- Zr3TaGa2 in P-3m1, No. 164: PET-OMat-S (machine-learned potential) shear modulus (Hill average) 49.14 GPa, Young's modulus (Hill average) 129.3 GPa, elastic constant C11 191.9 GPa, elastic constant C12 98.47 GPa, elastic constant C13 70.32 GPa, elastic constant C33 194.0 GPa
- zincblende zinc polonide: GAM shear modulus (Hill average) 14.64 GPa, Young's modulus (Hill average) 37.27 GPa, elastic constant C11 40.67 GPa, elastic constant C12 20.65 GPa, elastic constant C44 18.90 GPa, Poisson's ratio (Hill average) 0.273
- CeFeGa2 in Cmcm, No. 63: PET-OMat-S (machine-learned potential) shear modulus (Hill average) 26.17 GPa, Young's modulus (Hill average) 70.17 GPa, Poisson's ratio (Hill average) 0.341, longitudinal speed of sound in a polycrystal 3.794 km/s, transverse speed of sound in a polycrystal 1.865 km/s, elastic Debye temperature 235.7 K
- FeIr4Ni2Pd in Pm, No. 6: SevenNet-0 (machine-learned potential) shear modulus (Hill average) 75.42 GPa, Young's modulus (Hill average) 206.7 GPa, Poisson's ratio (Hill average) 0.371, longitudinal speed of sound in a polycrystal 4.755 km/s, transverse speed of sound in a polycrystal 2.156 km/s, elastic Debye temperature 304.6 K
- Na2ScSbTe4 in P2/m, No. 10: r²SCAN shear modulus (Hill average) 20.84 GPa, Young's modulus (Hill average) 51.72 GPa, Poisson's ratio (Hill average) 0.241, longitudinal speed of sound in a polycrystal 3.519 km/s, transverse speed of sound in a polycrystal 2.055 km/s
- CrN2 in P-6m2: r²SCAN shear modulus (Hill average) 246.8 GPa, Young's modulus (Hill average) 600.0 GPa, elastic constant C11 549.2 GPa, elastic constant C12 175.6 GPa, elastic constant C13 165.7 GPa
- RuCu4Au4 in I4/mmm, No. 139: SevenNet-l3i5 (machine-learned potential) (remark: doubtful: it relaxed to a cell whose proportions differ from the given one's by over 8%) shear modulus (Hill average) 22.93 GPa, Young's modulus (Hill average) 65.22 GPa, elastic constant C11 176.8 GPa, elastic constant C12 127.5 GPa, elastic constant C13 129.8 GPa, elastic constant C33 143.5 GPa
- MgZn2Cl6 in C2/m, No. 12: r2SCAN+rVV10 shear modulus (Hill average) 14.06 GPa, Young's modulus (Hill average) 35.88 GPa, Poisson's ratio (Hill average) 0.276
- Cu3IrAl8 in Pm-3m: PET-OMat-S (machine-learned potential) shear modulus (Hill average) 35.73 GPa, Young's modulus (Hill average) 96.01 GPa, elastic constant C11 143.3 GPa, elastic constant C12 81.60 GPa, elastic constant C44 39.44 GPa, Poisson's ratio (Hill average) 0.343
- PtCo3B2 in Fmm2, No. 42: PET-OMat-S (machine-learned potential) shear modulus (Hill average) 68.94 GPa, Young's modulus (Hill average) 189.5 GPa, Poisson's ratio (Hill average) 0.374, longitudinal speed of sound in a polycrystal 5.518 km/s, transverse speed of sound in a polycrystal 2.474 km/s, elastic Debye temperature 390.0 K
- Ni2Ag3Cu2 in C2/m, No. 12: MACE-MPA-0 (machine-learned potential) shear modulus (Hill average) 29.55 GPa, Young's modulus (Hill average) 81.47 GPa, Poisson's ratio (Hill average) 0.379, longitudinal speed of sound in a polycrystal 4.006 km/s, transverse speed of sound in a polycrystal 1.770 km/s, elastic Debye temperature 245.1 K
- CaCdO2 in P4/mmm: MACE-MPA-0 (machine-learned potential) shear modulus (Hill average) 56.13 GPa, Young's modulus (Hill average) 142.8 GPa, elastic constant C11 184.9 GPa, elastic constant C12 66.62 GPa, elastic constant C13 65.95 GPa, elastic constant C33 175.8 GPa